According to r²SCAN with HSE06 band edges, a K_{Si} center in 4H-SiC (at the 2a Wyckoff position with 4 C nearest neighbours, average distance 1.88 Å) (remark: the host's gap may be too narrow) has an E(+/0) - E_VBM of 1.27 eV, an E_CBM - E(+/0) of 1.87 eV, an E(0/-) - E_VBM of 1.81 eV, an E_CBM - E(0/-) of 1.33 eV, an E(-/2-) - E_VBM of 2.27 eV and an E_CBM - E(-/2-) of 0.87 eV. At the PBEsol on r²SCAN geometries level, densified a-SiO₂ with one extra Li atom (averaged over the lowest-energy site in each cell) (remark: not checked against measurements; the glass is a bond-switching model; charge or spin leaves the guest in some cells) shows an E(+/0) - E_VBM of 4.95 eV. According to DFT-HSE06, fluorine atom replacing selenium in a free-standing InSe monolayer (remark: such values missed their lab check) has an E(+/0) - E_VBM of 1.50 eV, an E_CBM - E(+/0) of 0.76 eV, a CTL (+1/0) w.r.t. vacuum of -4.93 eV, an E(0/-) - E_VBM of 1.84 eV, an E_CBM - E(0/-) of 0.43 eV and a CTL (0/-1) w.r.t. vacuum of -4.60 eV. At the DFT-HSE06 level, a Cuᵢ center in diamond cubic Si (lowest-energy structure taken separately for each charge) shows an E(+/0) - E_VBM of 1.04 eV, a shift per unit pressure of the (+1/0) defect level measured from the valence band edge, ET − EV of -9 meV/GPa and a pressure coefficient of the depth of the (+1/0) charge transition level below the conduction band edge of -9 meV/GPa. Experiment gives Si (Fd-3m) a defect level below the conduction band of 0.15 eV (for Cu, donor, interstitial Cu). According to r²SCAN with HSE06 band edges, a Coᵢ center in m-HfO₂ (remark: a lower state may be missing; less sure for a partly filled d or f shell; an unsure finite-size correction; the host's gap may be too narrow) has an E(3+/2+) - E_VBM of 1.22 eV and an E_CBM - E(3+/2+) of 4.47 eV. According to dielectric-dependent range-separated hybrid r²SCAN, Cl on S's site beside Cl on S's site in the same plane in free-standing monolayer 2H-WS2 (remark: such values missed their lab check) has an E(0/-) - E_VBM of 2.51 eV, an E_CBM - E(0/-) of 0.41 eV and a CTL (0/-1) w.r.t. vacuum of -3.92 eV. At the r²SCAN with HSE06 band edges level, a S_{O} center in Pb₂ZrTiO₆ (R3m, No. 160) (site 9b, coordination 1 Ti + 1 Zr, d_avg = 2.05 Å) (remark: an unsure finite-size correction; the host's gap is unsure) shows an E(6+/0) - E_VBM of 1.24 eV and an E_CBM - E(6+/0) of 2.63 eV. According to DFT-r2SCAN, the Oᵢ–Al_{Zn} pair in InGaZnO₄ (P2/m, No. 10) (chemically ordered cations, lowest-energy relaxed structure in each charge state) (remark: not checked against measurements) has an E(+/-) - E_VBM of 0.94 eV, a shift per unit pressure of the (+1/-1) defect level measured from the valence band edge, ET − EV of -16 meV/GPa and a pressure coefficient of the depth of the (+1/-1) charge transition level below the conduction band edge of 35 meV/GPa. According to r²SCAN with HSE06 band edges, a Mnᵢ center in anatase TiO₂ (remark: a lower state may be missing; less sure for a partly filled d or f shell; an unsure finite-size correction; the carriers may be the host's own; a charge may not be stable; the host's gap is unsure) has an E(6+/5+) - E_VBM of 0.42 eV and an E_CBM - E(6+/5+) of 3.21 eV. According to DD-RSH-CAM, Ce on Si's site in α-Si3N4 (P31c) (on the 6c site with 4 N neighbours at a mean 1.74 Å) (remark: less sure for a partly filled d or f shell; not checked against measurements) has an E(0/-) - E_VBM of 3.86 eV, an E_CBM - E(0/-) of 3.39 eV, an E(-/2-) - E_VBM of 6.16 eV and an E_CBM - E(-/2-) of 1.09 eV. According to G0W0 from r²SCAN + r²SCAN relaxation energies, a La_{Si} center in zinc-blende Ge₀.₅Si₀.₅ (remark: not converged with the cell's size; less sure for a partly filled d or f shell; a charge may not be stable; not checked against measurements) has an E(+/0) - E_VBM of 0.57 eV and an E(0/-) - E_VBM of 0.65 eV. At the DD-r²SCAN level, the Hᵢ–N_{O} pair in rutile GeO₂ (P4₂/mnm, No. 136) (lowest-energy structure taken separately for each charge) (remark: not checked against measurements) shows an E(+/0) - E_VBM of 1.05 eV, a shift per unit pressure of the (+1/0) defect level measured from the valence band edge, ET − EV of -10 meV/GPa and a pressure coefficient of the depth of the (+1/0) charge transition level below the conduction band edge of 62 meV/GPa. According to DD-r²SCAN, the O_{C}–O_{C} pair in cubic diamond (C) (lowest-energy structure taken separately for each charge) has an E(2+/+) - E_VBM of 1.58 eV, a shift per unit pressure of the (+2/+1) defect level measured from the valence band edge, ET − EV of 10 meV/GPa and a pressure coefficient of the depth of the (+2/+1) charge transition level below the conduction band edge of -4 meV/GPa. According to dielectric-dependent range-separated hybrid r²SCAN, a vacancy of Se beside a vacancy of Se across the layer in free-standing monolayer SnSe (puckered) (remark: such values missed their lab check) has an E(0/-) - E_VBM of 1.39 eV, an E_CBM - E(0/-) of 0.80 eV and a CTL (0/-1) w.r.t. vacuum of -3.69 eV. According to dielectric-dependent range-separated hybrid r²SCAN, Co adatom on free-standing monolayer 2H-MoTe₂ (remark: the defect holds the carrier little better than the perfect sheet does; the same atoms are lower as another defect; such values missed their lab check) has an E(0/-) - E_VBM of 1.72 eV, an E_CBM - E(0/-) of 0.18 eV and a CTL (0/-1) w.r.t. vacuum of -3.68 eV. At the PBEsol on r²SCAN geometries level, interstitially incorporated Ge in amorphous Si₃N₄ (averaged over the lowest-energy site in each cell) (remark: not checked against measurements; a learned potential made the glass; the guest binds to a flaw of the glass in some cells; a charge between them is left out, as it didn't stay on the guest; inside a band) shows an E(4+/2+) - E_VBM of -0.36 eV. At the DD-RSH-CAM level, an As_{F} center in α-AlF₃ (R3̄c, No. 167) (remark: the host's gap may be too wide) shows an E(0/-) - E_VBM of 10.64 eV, an E_CBM - E(0/-) of 4.87 eV, an E(-/2-) - E_VBM of 12.85 eV and an E_CBM - E(-/2-) of 2.67 eV. According to PBEsol on r²SCAN geometries, interstitially incorporated Ru in amorphous Al₂SiO₅ (averaged over the lowest-energy site in each cell) (remark: not checked against measurements; a learned potential made the glass; this method may prefer other sites) has an E(3+/2+) - E_VBM of 0.81 eV and an E(2+/0) - E_VBM of 1.48 eV. At the G0W0 from r²SCAN + r²SCAN relaxation energies level, a Sb_{Y} center in trigonal YOF (remark: the host's gap may be too narrow; not converged with the cell's size; not checked against measurements) shows an E(2+/0) - E_VBM of 2.77 eV. At the DD-RSH-CAM level, a C_{In} center in zinc-blende InP (remark: this method missed its lab check) shows an E(+/0) - E_VBM of 1.07 eV and an E_CBM - E(+/0) of 0.38 eV. At the DFT-HSE06 level, a Pᵢ center in ordered Hf₀.₅Zr₀.₅O₂ (P1̄, No. 2) (atomically ordered alloy) (remark: a lower state may be missing; the host's gap may be too narrow; this method missed its lab check) shows an E(3+/+) - E_VBM of 3.61 eV, an E_CBM - E(3+/+) of 1.83 eV, an E(+/-) - E_VBM of 4.17 eV, an E_CBM - E(+/-) of 1.28 eV, an E(-/3-) - E_VBM of 4.49 eV and an E_CBM - E(-/3-) of 0.96 eV. At the DFT-r2SCAN level, an extra Mo atom in hydrogenated amorphous carbon (a-C:H) with 36% H (mean over cells' lowest sites) (remark: not checked against measurements; the glass is a bond-switching model; an electronic state is unsure) shows an E(+/0) - E_VBM of 0.00 eV. At the DD-RSH-CAM level, a Fe_{Zn} center in zinc-blende ZnSe (F4̄3m, No. 216) (remark: less sure for a partly filled d or f shell; this method missed its lab check) shows an E(+/0) - E_VBM of 0.60 eV and an E_CBM - E(+/0) of 2.48 eV. Experiment gives ZnSe (F-43m) a defect level above the valence band of 1.25 eV (for Fe, single donor (0/+)) and a defect level above the valence band of 1.25 eV (for Fe, donor (0/+), substitutional on cation site). At the DFT-HSE06 level, W on S's site in free-standing monolayer 2H-MoS2 (remark: such values missed their lab check) shows an E(0/-) - E_VBM of 1.94 eV, an E_CBM - E(0/-) of 0.28 eV and a CTL (0/-1) w.r.t. vacuum of -4.44 eV.